Simulation summary

PET-OMat-S (machine-learned potential) run on CrRbSe2 (C2/c) (remark: doubtful: it relaxed to a cell whose proportions differ from the given one's by over 8%) finished: formation enthalpy = -0.8 eV per atom
WC run on Ba2SrHf3O9 (Cmmm) (remark: doubtful: it includes the strain energy of another functional's geometry) finished: formation enthalpy = -3.5 eV per atom
r²SCAN run on HgPb3Se5Sn (R3m) finished: formation enthalpy = -0.5 eV per atom
SevenNet-0 (machine-learned potential) run on Co3Cu5Ru4 (P3m1) finished: formation enthalpy = 0.2 eV per atom
GGA-PBEsol run on O6Sn2TaTi (Fm-3m) finished: formation enthalpy = -2.2 eV per atom
optPBE-vdW run on Cd2S4Se3Zn5 (R3m) (remark: doubtful: it includes the strain energy of another functional's geometry) finished: formation enthalpy = -0.8 eV per atom
PET-MAD-S 1.6 (machine-learned potential) run on ordered Mg0.6Hg0.4Te (I-4m2) finished: formation enthalpy = -0.7 eV per atom
r²SCAN run on Li4S4Ti (I-42m) finished: formation enthalpy = -1.5 eV per atom
GGA-PBEsol run on Ag3POSe3 (Cm) finished: formation enthalpy = -0.3 eV per atom
r²SCAN run on PbTe2Zn (R-3m) finished: formation enthalpy = -0.3 eV per atom
HSE06 run on AgPd5 (C2/m) finished: formation enthalpy = 0.0 eV per atom
MACE-MPA-0 (machine-learned potential) run on TaNbO4 (Pmn21) finished: formation enthalpy = -2.7 eV per atom
PET-OMAD-S (machine-learned potential) run on Nb3Si2Sn2Ti (P3m1) finished: formation enthalpy = -0.3 eV per atom
GGA-PBEsol run on Al2Co2IrRhTi2 (P-4m2) finished: formation enthalpy = -0.8 eV per atom
PET-OMAD-S (machine-learned potential) run on Au2BiIn2 (P3m1) finished: formation enthalpy = 0.0 eV per atom
r2SCAN+rVV10 run on SiP4Se7 (P-3m1) finished: formation enthalpy = 0.1 eV per atom
HSE06 run on Au5Zn3 (P4/mmm) finished: formation enthalpy = -0.2 eV per atom
GGA-PBEsol run on Sc4In4Te7Se (R3m) finished: formation enthalpy = -0.9 eV per atom
HSE06 run on B2S4Sr (I4/m) finished: formation enthalpy = -1.0 eV per atom
r²SCAN run on O8Pt5 (F-43m) finished: formation enthalpy = -0.3 eV per atom
rev-vdW-DF2 run on ordered GeS0.2SeTe0.8 (P3m1) finished: formation enthalpy = -0.1 eV per atom
MACE-MPA-0 (machine-learned potential) run on RuSiZr (P4/nmm) finished: formation enthalpy = -0.8 eV per atom
r2SCAN+rVV10 run on YGeTeO6 (P312) (remark: doubtful: it includes the strain energy of another functional's geometry) finished: formation enthalpy = -2.1 eV per atom
HSE06+D3(BJ) run on ReS8TiV2 (Pm) (remark: doubtful: it includes the strain energy of another functional's geometry) finished: formation enthalpy = -1.1 eV per atom